Computed values

r2SCAN gives NaGe<sub>28</sub>MoTe<sub>6</sub>Se<sub>24</sub> (P1) (element: Mo) an average Mo 3d5/2 screening shift of 0.39 eV.